DD-r2SCANH run on barium zirconate [I4/mcm, #140] finished: strong-absorption edge at α = 10 × 10⁴ cm⁻¹ = 6.096 eV, R(589 nm) = 12.24 %, 589 nm refractive index = 2.077, k at 589 nm = 0.000, 193 nm refractive index = 2.723, k at 193 nm = 0.261